DFT results

Formula; Space group; System; Method; Remark; Result
triclinic ordered GeSe₀.₂₅S₀.₇₅; #2; XPS S 2p3/2 signal; HSE06 hybrid DFT; -; binding energy relative to the valence band maximum 161.09 eV
monoclinic Ca₃AlN₃; #14; -; r2SCAN meta-GGA; -; "√⟨u_a²⟩ of N at 298 K 0.084 angstrom; root-mean-square displacement of nitrogen atoms along b at 298 K 0.084 angstrom; rms displacement of N along c at 298 K 0.090 angstrom"
Cd(OH)2; Cm; -; r2SCAN meta-GGA; -; total (electronic + ionic) dielectric constant 7.5
tetragonal PdCrTiO₆; #102; -; r2SCAN meta-GGA; -; "average self-force constant of Pd 553 N/m; average self-force constant of Cr 339 N/m; average self-force constant of Ti 228 N/m; average self-force constant of O 226 N/m"
orthorhombic Ti₃GeO₈; #21; calculated at 600 K; r2SCAN meta-GGA; -; "phonon thermal conductivity (κ_ph) 5.7 W m⁻¹ K⁻¹; lattice thermal conductivity κ_pure of isotopically pure material 5.7 W m⁻¹ K⁻¹; lattice thermal conductivity at a grain size of 100 nm 4.6 W m⁻¹ K⁻¹; lattice thermal diffusivity 1.7 mm²/s; heat capacity at constant volume (C_v) 3.38 MJ/(m³ K); heat-capacity-weighted anharmonic linewidth (% of frequency) 6.1"
ZnB4O7; Cmcm; -; HSE06 hybrid DFT; -; "electronic dielectric constant 3.06; refractive index n 1.75; birefringence Δn 0.027; reflectance in the transparent region below the gap 0.074; electronic polarizability α_e 8.80 Å³ per formula unit"
triclinic MgNb₄O₁₀; #1; calculated at 600 K; r2SCAN meta-GGA; -; "median free path of the heat carriers 19 nm; κ-weighted median phonon speed 3.6 km s⁻¹; median relaxation time of heat-carrying phonons 4.6 ps"
aluminogermanate sodalite Na₄Al₃Ge₃O₁₂Br; -; -; r2SCAN meta-GGA; -; "vibrational free energy F_vib at T = 50 K 72 meV atom⁻¹; vibrational free energy F_vib at T = 100 K 70 meV atom⁻¹; vibrational free energy F_vib at T = 200 K 60 meV atom⁻¹; vibrational free energy F_vib at T = 298 K 42 meV atom⁻¹; vibrational free energy F_vib at T = 600 K -47 meV atom⁻¹; vibrational free energy F_vib at T = 1000 K -219 meV atom⁻¹"
SrNbO2N; Ima2; -; r2SCAN meta-GGA; -; "powder SHG coefficient 10.6 pm/V; largest second-harmonic generation d coefficient for all-parallel polarisations 17.4 pm/V; Miller's delta 0.028 pm/V"
TlBi2Cl7; P-1; -; r2SCAN+rVV10; -; "√⟨u_a²⟩ of Tl at 298 K 0.255 angstrom; root-mean-square displacement of thallium atoms along b at 298 K 0.217 angstrom; rms displacement of Tl along c at 298 K 0.225 angstrom; √⟨u_a²⟩ of Bi at 298 K 0.147 angstrom; root-mean-square displacement of bismuth atoms along b at 298 K 0.144 angstrom; rms displacement of Bi along c at 298 K 0.135 angstrom"
SrCa2As2; P-3m1; at 600 K; r2SCAN+rVV10; -; "single-grain lattice thermal conductivity κ_l (a axis, 100 nm grain) 1.4 W m⁻¹ K⁻¹; b-axis lattice thermal conductivity of a single 100 nm grain 1.4 W m⁻¹ K⁻¹; phonon thermal conductivity in the c direction inside one 100 nm grain 1.5 W m⁻¹ K⁻¹"
monoclinic ordered Ga₀.₂₅Al₀.₇₅N; #6; conduction electrons; r2SCAN with spin–orbit coupling; -; "Seebeck coefficient at 600 K and a carrier concentration of 1e+18 cm⁻³ -424 μV/K; Seebeck coefficient at 600 K and a carrier concentration of 1e+19 cm⁻³ -232 μV/K; Seebeck coefficient at 600 K and a carrier concentration of 1e+20 cm⁻³ -81 μV/K"
Bi2(SO4)3; R-3; holes; HSE06 with spin–orbit coupling; The holes are so heavy that they may hop rather than move in bands, which the calculation assumes; "Seebeck coefficient at 900 K and a carrier concentration of 1e+18 cm⁻³ 838 μV/K; Seebeck coefficient at 900 K and a carrier concentration of 1e+19 cm⁻³ 640 μV/K; Seebeck coefficient at 900 K and a carrier concentration of 1e+20 cm⁻³ 441 μV/K; Seebeck coefficient at 900 K and a carrier concentration of 1e+21 cm⁻³ 241 μV/K"
CaMoO4; I41/amd; electrons; r2SCAN with spin–orbit coupling; -; "Seebeck coefficient at 900 K and a carrier concentration of 1e+18 cm⁻³ -665 μV/K; Seebeck coefficient at 900 K and a carrier concentration of 1e+19 cm⁻³ -467 μV/K; Seebeck coefficient at 900 K and a carrier concentration of 1e+20 cm⁻³ -272 μV/K; Seebeck coefficient at 900 K and a carrier concentration of 1e+21 cm⁻³ -104 μV/K"
monoclinic ordered SnSe₀.₅S₁.₅; #8; -; r2SCAN+rVV10; -; "average self-force constant of Sn 174 N/m; average self-force constant of Se 121 N/m; average self-force constant of S 119 N/m"
monoclinic AgCuO₂; #12; mobile holes (h⁺); r2SCAN with spin–orbit coupling; The undoped crystal's own electrons and holes change the coefficient by 10 μV/K or more up to 10²⁰ per cm³ at 300 K, up to 10²¹ at 600 K and up to 10²¹ at 900 K, and the second set's often at heavier doping and lower temperature too. Those values, of which some even have their sign reversed, hang on the overlap, and on giving electrons and holes the same relaxation time. r2SCAN can close a real gap. HSE06 gives these bands a gap of 0.83 eV; "Seebeck coefficient at room temperature and a carrier concentration of 1e+18 cm⁻³ -21 μV/K; Seebeck coefficient at room temperature and a carrier concentration of 1e+19 cm⁻³ -18 μV/K; Seebeck coefficient at room temperature and a carrier concentration of 1e+20 cm⁻³ 16 μV/K; Seebeck coefficient at room temperature and a carrier concentration of 1e+21 cm⁻³ 85 μV/K"